DFT results

According to r²SCAN, the cobalt disilicide/AlGaAs2(110) metal-semiconductor junction has an interface energy of 1.44 J/m².

At the r2SCAN+rVV10 level, P6_3mc cadmium sulfide (10-10) covered by P4/mmm potassium tetrachloroplatinate (100) shows a work of separation of 0.251 J/m², a shortest distance across of 3.14 Å and an interface dipole of -1.60 eV.

At the r2SCAN+rVV10 level, P6_3/m silicon nitride (10-10) covered by Fdd2 silver(III) oxide (110) shows a work of separation of 2.99 J/m², a shortest distance across of 1.29 Å and an interface dipole of 0.337 eV.

At the r2SCAN+rVV10 with HSE06 band edges level, a potassium(110)/rhombohedral oxyfluoride-type yttrium oxyfluoride (0001) stack shows an electron barrier of 1.01 eV.

At the a dielectric-dependent hybrid + spin-orbit coupling level, β-Al0.25In0.25Ga1.5O3/β-Al0.5Ga1.5O3 on β-Al0.25In0.25Ga1.5O3(−201) shows an electron barrier from the first layer into the second of 0.217 eV, a computed first layer's gap of 4.95 eV and a computed second layer's gap of 5.22 eV.

According to r2SCAN+rVV10 with HSE06 band edges, a film of P6_3/mmc niobium diselenide (0001) on Pnma rubidium tetrachlorozincate (001) (remark: this method failed a lab check: a barrier's change between two metals on one substrate) has an electron barrier of 4.37 eV and a hole barrier of 1.60 eV.

At the r2SCAN+rVV10 level, P-62m CaAgP(10-10) covered by P6_3mc cadmium selenide (10-10) shows a work of separation of 1.51 J/m², a shortest distance across of 2.50 Å and an interface dipole of 1.44 eV.

According to r2SCAN+rVV10 with HSE06 band edges, the Fd-3m zinc rhodium oxide (110)/F-43m beryllium selenide (110) heterojunction has a valence offset (film less substrate) of -0.611 eV and a conduction offset (film less substrate) of -1.01 eV.

According to r²SCAN, monoclinic GaGeO3 (P2_1/c) has a net magnetic moment of 0.00 μB per atom.

At the r2SCAN+rVV10 level, F-43m zinc telluride (110) covered by Fdd2 silver(III) oxide (010) shows a work of separation of 2.24 J/m², a shortest distance across of 1.87 Å and an interface dipole of 1.06 eV.

At the r2SCAN+rVV10 level, Cmcm BaPd(010) covered by Im-3m sodium(110) shows a work of separation of 0.395 J/m², a shortest distance across of 3.25 Å and a contact potential of 0.799 eV.

According to r2SCAN+rVV10, P6_3mc beryllium oxide (0001)A covered by P6_3/mmc magnesium(0001) (remark: this method failed a lab check: work of separation) has a work of separation of 1.12 J/m².

According to r2SCAN+rVV10, P4/mbm V3B2(100) on Cmcm Sr3Sn2O7(100) has a shortest distance across of 1.90 Å and an interface dipole of 2.61 eV.

At the r2SCAN with HSE06 band edges level, the Co3Lu–amorphous silica interface (remark: a learned potential made the glass; doubtful) shows a hole barrier of 5.67 eV.

According to HSE06 + spin-orbit coupling, an In0.8125Ga0.1875P/In0.9375Al0.0625P heterostructure grown on In0.8125Ga0.1875P(110) has an electron barrier from the first layer into the second of 0.0616 eV, a hole barrier from the first layer into the second of -0.0282 eV, a computed first layer's gap of 1.52 eV and a computed second layer's gap of 1.56 eV.

At the r2SCAN+rVV10 level, P63/m AcBr3(10-10) on P63/mmc MoTe2(0001) shows a work of separation of 0.167 J/m², a shortest distance across of 3.52 Å and an interface dipole of -0.0147 eV.